Computed values

[r2SCAN] PbPoB2O6 (No. 148): calculated density = 6.62 g cm⁻³, decomposition energy ΔE_d (compound minus competing phases) = 29 meV/atom, energy of cohesion = 5.33 eV/atom
[r2SCAN] half-Heusler LiMgSb (F-43m): calculated density = 3.48 g cm⁻³, decomposition energy ΔE_d (compound minus competing phases) = -85 meV/atom, energy of cohesion = 2.65 eV/atom
[r2SCAN+rVV10] ZnLiBO3 (No. 2): calculated density = 3.80 g cm⁻³, decomposition energy ΔE_d (compound minus competing phases) = 7 meV/atom, energy of cohesion = 5.31 eV/atom
[r2SCAN] AlSbTe (No. 62): calculated density = 4.76 g cm⁻³, decomposition energy ΔE_d (compound minus competing phases) = 35 meV/atom, energy of cohesion = 3.14 eV/atom
[r2SCANh] Ti2Os (P-3m1): calculated density = 10.41 g cm⁻³
[r2SCAN] TaSb2 (C2/m): calculated density = 10.33 g cm⁻³, decomposition energy ΔE_d (compound minus competing phases) = -55 meV/atom, energy of cohesion = 4.53 eV/atom, electronic DOS g(E_F) = 0.113 per eV per atom
[r2SCAN+rVV10] OsMg2H6 (No. 148): calculated density = 5.60 g cm⁻³, decomposition energy ΔE_d (compound minus competing phases) = -130 meV/atom, energy of cohesion = 3.32 eV/atom
[PBEsol] Al2CuSe3I (No. 8): calculated density = 4.63 g cm⁻³
[r2SCAN] CuS (No. 187): calculated density = 4.71 g cm⁻³, decomposition energy ΔE_d (compound minus competing phases) = 12 meV/atom, electronic DOS g(E_F) = 0.28 per eV per atom [lab value: CuS (covellite, P63/mmc): density 4.68 g/cm³ (specific gravity)]
[vdW-DF-cx] TaBiO4 (No. 15): calculated density = 9.07 g cm⁻³, decomposition energy ΔE_d (compound minus competing phases) = 16 meV/atom [lab value: TaBiO4 (phase not stated): density 9.149 g/cm³ (from XRD lattice parameters)]
[r2SCAN+rVV10] KBC4N4 (No. 88): calculated density = 1.55 g cm⁻³, decomposition energy ΔE_d (compound minus competing phases) = 424 meV/atom, energy of cohesion = 5.75 eV/atom [lab value: density 1.479 g/cm³ (tetragonal, calculated from X-ray cell)]
[r2SCAN+rVV10] Ca2N (No. 166): calculated density = 2.20 g cm⁻³, decomposition energy ΔE_d (compound minus competing phases) = -78 meV/atom, energy of cohesion = 4.01 eV/atom, electronic DOS g(E_F) = 0.27 per eV per atom
[PBEsol] CaTi2Al14Si6 (Fd-3m): calculated density = 3.07 g cm⁻³, electronic DOS g(E_F) = 0.44 per eV per atom
[r2SCAN] Ru3Ti2Hf (No. 123): calculated density = 10.49 g cm⁻³, decomposition energy ΔE_d (compound minus competing phases) = 27 meV/atom, energy of cohesion = 6.59 eV/atom, electronic DOS g(E_F) = 0.22 per eV per atom
[r2SCAN+rVV10] Zn2TeSe (No. 160): calculated density = 5.55 g cm⁻³, decomposition energy ΔE_d (compound minus competing phases) = 31 meV/atom, energy of cohesion = 2.79 eV/atom
[r2SCAN] Sr5Mg6Hg4P10 (C2/m): calculated density = 4.80 g cm⁻³, decomposition energy ΔE_d (compound minus competing phases) = 27 meV/atom
[r2SCAN] cotunnite-type ThS2: calculated density = 7.24 g cm⁻³, decomposition energy ΔE_d (compound minus competing phases) = 13 meV/atom, energy of cohesion = 6.25 eV/atom [lab value: density 7.3 g/cm³ (pycnometry), cohesive energy 6.15 eV per atom (heats of formation)]
[r2SCAN+rVV10] Li2PbGe (Fm-3m): calculated density = 6.60 g cm⁻³, decomposition energy ΔE_d (compound minus competing phases) = 88 meV/atom, energy of cohesion = 2.82 eV/atom, electronic DOS g(E_F) = 0.19 per eV per atom
[r2SCAN+rVV10] NaBe2(BO3)F2 (Cc): calculated density = 1.96 g cm⁻³, energy of cohesion = 5.82 eV/atom
[r2SCAN+rVV10] KBr3 (No. 58): calculated density = 3.46 g cm⁻³, decomposition energy ΔE_d (compound minus competing phases) = 15 meV/atom, energy of cohesion = 2.36 eV/atom
[r2SCAN+D4] NOBrF4 (No. 108): calculated density = 3.03 g cm⁻³, decomposition energy ΔE_d (compound minus competing phases) = -34 meV/atom
[r2SCAN] pyrochlore Zr2Sm2O7: calculated density = 6.60 g cm⁻³, decomposition energy ΔE_d (compound minus competing phases) = -1 meV/atom [lab value: density 6490 kg/m³]
[r2SCAN] Sc2SnP (R-3m): calculated density = 4.58 g cm⁻³, decomposition energy ΔE_d (compound minus competing phases) = 31 meV/atom, energy of cohesion = 4.84 eV/atom, electronic DOS g(E_F) = 0.36 per eV per atom
[r2SCAN] VSmO4 (No. 141): calculated density = 5.23 g cm⁻³, decomposition energy ΔE_d (compound minus competing phases) = -234 meV/atom
[r2SCAN+rVV10] ScCdCsSe3 (No. 63): calculated density = 5.00 g cm⁻³, decomposition energy ΔE_d (compound minus competing phases) = 37 meV/atom, energy of cohesion = 3.87 eV/atom
[r2SCAN] TaSeS (No. 160): calculated density = 7.38 g cm⁻³, decomposition energy ΔE_d (compound minus competing phases) = 1 meV/atom, energy of cohesion = 5.55 eV/atom, electronic DOS g(E_F) = 0.52 per eV per atom
[r2SCAN+rVV10] HgCsBrCl2 (No. 127), spin polarisation off: calculated density = 5.05 g cm⁻³, energy of cohesion = 2.51 eV/atom
[r2SCAN+rVV10] SnKCl3 (No. 148): calculated density = 2.72 g cm⁻³, decomposition energy ΔE_d (compound minus competing phases) = 26 meV/atom, energy of cohesion = 3.31 eV/atom
[r2SCAN+rVV10] AlCdCl4 (No. 12): calculated density = 2.71 g cm⁻³, decomposition energy ΔE_d (compound minus competing phases) = 41 meV/atom, energy of cohesion = 3.27 eV/atom
[r2SCAN] Ti3CO (No. 156): calculated density = 4.92 g cm⁻³, energy of cohesion = 6.43 eV/atom, electronic DOS g(E_F) = 0.527 per eV per atom
[r2SCAN] RbBe2F5 (R32): calculated density = 2.76 g cm⁻³, decomposition energy ΔE_d (compound minus competing phases) = 8 meV/atom
[r2SCAN] Os3Be (P63/mmc): calculated density = 18.52 g cm⁻³, decomposition energy ΔE_d (compound minus competing phases) = 396 meV/atom, energy of cohesion = 6.78 eV/atom, electronic DOS g(E_F) = 0.52 per eV per atom